{"formula": "trigonal Cs3TlMn2Cl9", "sg": "P-3m1", "xc": "r2SCAN+U+rVV10", "magnitude of the spin contribution to the thallium magnetic moment in the presence of SOC [μB]": 0.20, "magnitude of the spin contribution to the manganese magnetic moment in the presence of SOC [μB]": 4.37}
{"formula": "tetragonal CsTl2FeCl5", "sg": "I4/mcm", "xc": "r2SCAN+U+rVV10", "magnitude of the spin contribution to the iron magnetic moment in the presence of SOC [μB]": 3.48}